Calculated properties

Si0.6La0.4O1.1N0.47/4H-SiC by dielectric-dependent PBE0 (remark: a learned potential made the glass) => calculated band gap of the dielectric 5.15 eV
strontium pyrotantalate/4H-SiC by dielectric-dependent PBE0 (remark: a learned potential made the glass) => calculated band gap of the dielectric 6.27 eV